Computed values

With MACE-MPA-0 (machine-learned potential), we obtain for ZrRu2Sn [Fm-3m] (+1% biaxial strain in the (001) plane) a strain energy per atom of 3.055 meV per atom and a mean in-plane stress σ∥ (positive = tensile) of 2.936 GPa.